Computed values

Q: What does r²SCAN give for Y2IrO6 [P21/c]?
A: The magnetic moment is 0.00 μ_B/atom.

Q: What does r2SCAN with HSE06 band edges give for a native O interstitial in orthorhombic BiVO$_{4}$?
A: The ZPL (e⁻ capture at q = +1) is 2.44 eV, the E$_{rel}$ (e⁻ capture at q = +1) is 1.39 eV, the PL band maximum ħω_max for radiative capture of a CBM electron in charge state +1 is 1.04 eV and the emission linewidth at 300 K for electron capture by the +1 charge state is 0.75 eV.

Q: What does r2SCAN+rVV10 with HSE06 band edges give for Zn-site Fe in Cd3 Te4 Zn1 [I$\bar{4}$2m] (at the chemical potential limit most favorable to the defect)?
A: The formation energy in the +1 charge state with the Fermi level at the valence band maximum is -0.06 eV, the formation energy in the 0 charge state with the Fermi level at the valence band maximum is 0.39 eV and the formation energy in the -1 charge state with the Fermi level at the valence band maximum is 2.04 eV.

Q: What does r²SCAN give for the (110) surface of Ti4C3O [Cmmm] (ending in half a plane of CO over 2 Ti)?
A: The change in distance of the outermost C atoms from the slab midplane on relaxation is -0.21 angstrom and the change in distance of the outermost O atoms from the slab midplane on relaxation is -0.26 angstrom.

Task: estimate the r²SCAN result for a (001) slab of N3 W1 Y1 [C2/c] (N-terminated, with 2 N beneath).
Answer: change in distance of the outermost N atoms from the slab midplane on relaxation -0.49 angstrom

Q: What does HSE06 give for C on Al's site next to Ca on Al's site in alpha-Al2O3 [R-3c] (remark: C_Al–Ca_Al(-4) has rearranged away from the named sites; the host may rearrange around C_Al–Ca_Al(-4); C_Al–Ca_Al(-4) may not be converged; the host may rearrange around C_Al(-3))?
A: The complex binding energy for (C$_{\mathrm{Al}}$–Ca$_{\mathrm{Al}}$)$^{4-}$ from C$_{\mathrm{Al}}^{3-}$ + Ca$_{\mathrm{Al}}^{-}$ (isolated defects minus complex) is -0.90 eV.

Q: What does r2SCAN with HSE06 band edges give for a Ni-on-Cu antisite defect in lapieite (CuNiSbS$_{3}$)?
A: The trap level E$_{t}$ − E$_{v}$ (+/0) is 0.71 eV, the donor ionization energy (+/0) is 0.71 eV, the acceptor ionization energy (0/-) is 1.08 eV and the trap depth E$_{c}$ − E$_{t}$ (0/-) is 0.34 eV.

Task: estimate the r2SCAN with HSE06 band edges result for a Si vacancy in Ru2 Si3 [Pbcn] (8d site (0.18, 0.06, 0.59), growth conditions most favorable to the defect) (remark: further charges may be stable).
Answer: formation energy in the -4 charge state with the Fermi level at the valence band maximum 4.00 eV

Task: estimate the HSE06 result for a (11$\bar{2}$0) slab of F6 Sr1 Zn2 [P$\bar{3}$1m] (terminated by 2 F, with F beneath, from the bulk band edges).
Answer: ionization potential (IP) 9.70 eV

Q: What does RPA+ on r2SCAN's orbitals give for Pt diffusing interstitially in wurtzite GaN (charge state 0) (remark: this method missed its lab check)?
A: The migration barrier in the (0 0 1) plane is 1.14 eV.

Task: estimate the r2SCAN+rVV10 with HSE06 band edges result for Sn-site Sb in Ag2 S1 Se2 Sn1 [Cmc2$_{1}$] (at the chemical potential limit most favorable to the defect) (remark: further charges may be stable).
Answer: formation energy in the +1 charge state with the Fermi level at the valence band maximum 0.28 eV, formation energy in the 0 charge state with the Fermi level at the valence band maximum 0.58 eV and formation energy in the -1 charge state with the Fermi level at the valence band maximum 0.89 eV

Task: estimate the HSE06 result for a (110) slab of Ba3 P2 [Ia$\bar{3}$] (Ba$_{2}$P-terminated, with Ba beneath, from the bulk band edges).
Answer: electron affinity χ 1.68 eV